Task: estimate the RPBE result for SnO2 [P42/mnm] (rutile-type structure, in shear on (010) along [001], other stresses relaxed).
Answer: shear force per unit deformed area at 1.4% shear strain 1.13 GPa, shear force per unit deformed area at 3.5% shear strain 2.81 GPa, shear force per unit deformed area at 7% shear strain 5.48 GPa, shear force per unit deformed area at 10.5% shear strain 7.97 GPa, shear force per unit deformed area at 14% shear strain 10.2 GPa and shear force per unit deformed area at 17.5% shear strain 12.1 GPa

Task: estimate the LAK on r2SCAN geometries result for a Zn atom (bonded to 4 O; 3.92 Å from the defect) at an O vacancy holding one H (charge -1; as H on metal; the missing O was bonded to 1 Ga and 3 Zn; nearest metals Zn at 1.8 Å, Zn at 1.9 Å, Ga at 2.3 Å, Zn at 2.4 Å and Zn at 3.3 Å) in amorphous Ga-Zn-O with Ga:Zn = 1:2 (remark: such values missed their lab check; a learned potential made the glass; metals trap two of the electrons, and in HSE06 such forms are almost never as stable as charge +1; includes a lasting rearrangement of the glass).
Answer: ⁶⁷Zn quadrupolar coupling constant C_Q -29.4 MHz

Q: What does LAK on r2SCAN geometries give for Zn2SnO4 (P4122) with 12.5% W substitution for Sn (1.5×10²¹ cm⁻³) (regularly spaced neutral dopants, constrained to the pristine r2SCAN cell, no SO coupling) (remark: not checked against measurements; the band is ill-defined, so it's taken as rigid; dopant states pin the Fermi level, so the carrier count is an estimate)?
A: The EF − EC is 0.326 eV.

Q: What does LAK on r2SCAN geometries give for an O atom (bonded to 3 Ga; 3.39 Å from the defect) at interstitial H (charge +1; as a hydroxyl; nearest metals Ga at 2.5 Å, Ga at 2.5 Å, Ga at 2.7 Å, Ga at 2.9 Å and Ga at 3.1 Å) in amorphous-phase Ga2O3 (remark: such values missed their lab check; a learned potential made the glass)?
A: The ¹⁷O quadrupole coupling constant (C_Q) is 5.31 MHz.

Q: What does HSE06 (partly with r2SCAN force constants) + T-matrix give for a vanadium atom occupying a Si lattice site in 4H-SiC (4H structure, k site of the Si sublattice, defect charge -1, 2 unpaired spins) (remark: not checked against measurements; the defect's scattering is probably a little low; a charged defect's resonance can depend on the cell's size; leaves out scattering by the defect's spin or reorientation; from a small supercell, whose images affect the defect strongly)?
A: The lowest-lying phonon scattering resonance frequency, phase-shift derived, sharp or broad is 5.4 THz.

Q: What does binary-encounter-Bethe (BEB) theory on G0W0 levels//ωB97X-D3(BJ) give for gaseous Fe(CO)3(OH2) (name: aquatricarbonyliron) (remark: not checked against measurements)?
A: The Maxwellian EII rate coefficient at kT_e = 2 eV is 8.4e-16 m³/s, the Maxwellian EII rate coefficient at kT_e = 3 eV is 4.4e-15 m³/s, the Maxwellian EII rate coefficient at kT_e = 5 eV is 2.2e-14 m³/s and the Maxwellian EII rate coefficient at kT_e = 10 eV is 1.1e-13 m³/s.

Q: What does r2SCAN+rVV10 on rev-vdW-DF2 geometries give for an ordered monolayer of the amine C4H11N (R-NH2 → RNH2*, R = butyl) on clean RuO2(110) surface (remark: not checked against measurements; r2SCAN+rVV10's magnetism here may be an artefact; a small difference, which magnifies errors; at one density or more, without spin, though the layer may be magnetic)?
A: The reaction energy per additional molecule as coverage goes from 2.55 to 3.40 nm⁻² (negative if favourable) is -1.5 eV and the reaction energy per additional molecule as coverage goes from 3.40 to 5.10 nm⁻² (negative if favourable) is -0.9 eV.

Q: What does RPBE on r2SCAN+rVV10 geometries give for the Nb(111)/w-Al0.67Sc0.33N(0001)/Nb(111) capacitor in short circuit (8-cation-layer monodomain film, minority cations ordered in zigzag chains, sharp interfaces, bcc Nb electrodes strained to the film lattice) (remark: the same calculation in r2SCAN+rVV10 missed its lab check; the electrode is strained by up to 5.3%; includes any change in the interface's bonding)?
A: The ΔΦB for electrons (P away from electrode − P toward electrode) is 0.22 eV.